First-principles data

Formula & Space group & System & Method & Remark & Result \\
\hline
Ba2RuZnO6 & Fm-3m & +2% uniaxial strain along [111], other dimensions held & PBEsol & not the ground state & DOS near E$_{F}$ (about ±0.2 eV) 0.518 states/eV per atom; near-E$_{F}$ spin polarization 88.48 %; maximum local spin moment 1.034 Bohr magnetons; energy difference ΔE with respect to the unstrained lattice 3.756 meV atom⁻¹; tension-positive uniaxial stress 4.574 GPa \\
Rh3PtB4 & C222 & - & r²SCAN+SOC & - & DOS near E$_{F}$ (about ±0.4 eV) 0.582 states/eV per atom \\
Al2AsSb & P3m1 & -3.6% biaxial strain in the (10-10) plane & PBEsol & without LO-TO splitting & ω$_{max}$(Γ) 375 cm⁻¹ \\
ScAg$_{2}$Zn & Fm-3m, no. 225 & - & HSE06 & - & DOS near E$_{F}$ (about ±0.2 eV) 0.506 states/eV per atom; average v$_{F}$ 6.405 10⁵ m/s; G$_{Hill}$ 23.95 GPa; isotropic Young's modulus in the Voigt–Reuss–Hill (VRH) scheme 65.93 GPa; single-crystal elastic constant C11 101.3 GPa; single-crystal elastic constant C12 82.38 GPa \\
SrLaPd2As2 & P-3m1 & - & PET-OMat-S (machine-learned potential) & - & mean atomic volume 23.5 Å3/atom \\
Mg$_{2}$AlSi & Amm2, no. 38 & - & PBEsol & - & DOS near E$_{F}$ (about ±0.2 eV) 0.275 states/eV per atom; average v$_{F}$ 7.719 10⁵ m/s; G$_{Hill}$ 23.34 GPa; isotropic Young's modulus in the Voigt–Reuss–Hill (VRH) scheme 61.60 GPa; orientationally averaged unscreened plasma frequency 5.092 eV; direction-averaged ρλ 16.73 10⁻¹⁶ Ω m² \\
SnTiS$_{2}$Se$_{2}$ & P3m1, no. 156 & - & rVV10 & without LO-TO splitting & ω$_{max}$(Γ) 323 cm⁻¹ \\
MgBeGe$_{2}$P$_{4}$ & I-4, no. 82 & - & LDA & - & calculated band-gap energy 1.08 eV \\
LiAuC$_{2}$ & P-6m2, no. 187 & - & r2SCAN & - & formation enthalpy 0.13 eV per atom \\
Nb6C2N & P312 & - & PBEsol & - & DOS near E$_{F}$ (about ±0.4 eV) 0.407 states/eV per atom; G$_{Hill}$ 132.8 GPa; isotropic Young's modulus in the Voigt–Reuss–Hill (VRH) scheme 341.2 GPa; maximum zone-centre vibrational frequency of the computational cell 664.0 cm⁻¹; formation energy referenced to the P-31m phases of Nb$_{2}$N and Nb$_{2}$C -12.88 meV atom⁻¹; polycrystalline Poisson's ratio ν (Hill average) 0.284 \\
Nb4CN3 & Pm & - & HSE06 & - & mean atomic volume 11.7 Å3/atom \\
TiRhAg2 & I4/mmm & - & rev-vdW-DF2 & - & DOS near E$_{F}$ (about ±0.2 eV) 0.449 states/eV per atom; average v$_{F}$ 3.911 10⁵ m/s \\
CsScO$_{2}$ & P6$_{3}$/mmc, no. 194 & - & HSE06 & without LO-TO splitting & ω$_{max}$(Γ) 584 cm⁻¹ \\
LiSc$_{2}$In & Cmcm, no. 63 & - & r2SCAN & - & DOS near E$_{F}$ (about ±0.2 eV) 0.862 states/eV per atom \\
KC$_{2}$S$_{2}$ & I4/mmm, no. 139 & - & optB88-vdW & - & average electron effective mass 1.46 m0 \\
ordered Sr$_{0.75}$Ca$_{0.25}$Cl$_{2}$ & Pm-3m, no. 221 & - & rVV10 & - & mean atomic volume 27.5 Å3/atom \\
SrSnHgO2Br2 & Cm & - & r2SCAN & - & calculated band-gap energy 2.48 eV \\
TiNbVW & F-43m, no. 216 & - & optB88-vdW & - & DOS near E$_{F}$ (about ±0.2 eV) 1.700 states/eV per atom; average v$_{F}$ 3.775 10⁵ m/s \\
TiCoSi & P4/nmm, no. 129 & - & PBEsol+DMFT & - & maximum long-time d-shell magnetic moment in the paramagnetic phase 0.181 Bohr magnetons; max. instantaneous d moment 1.625 Bohr magnetons; QP mass enhancement 1.254 \\
V$_{3}$Zn$_{6}$Al$_{2}$Ga & C2/m, no. 12 & (001) plane strained biaxially by -2.25%, remaining dimensions unchanged & r²SCAN+SOC & - & calculated band-gap energy 0.00 eV \\
Ti7InN2 & Fm-3m & - & r²SCAN+SOC & - & DOS near E$_{F}$ (about ±0.2 eV) 1.040 states/eV per atom \\
NaClF$_{2}$ & P6$_{3}$/mmc, no. 194 & - & HSE12 & - & calculated band-gap energy 4.77 eV \\
MgWF$_{6}$ & Fm-3m, no. 225 & - & PBEsol & - & bulk modulus B 81 GPa \\
Ca2MgSe3 & Immm & - & MACE-MPA-0 (machine-learned potential) & - & lowest zone-center optical phonon frequency (negative if imaginary) -33.62 cm⁻¹ \\